Calculated properties

2H-MoS2 in P63/mmc, no. 194, O_S–P_S complex, 2H polytype, at the measured lattice, charge -1, C3v symmetry
functional: RPBE
average O–Mo bond length over 3 bonds to the defect O: 2.078 Å
average P–Mo bond length over 3 bonds to the defect P: 2.450 Å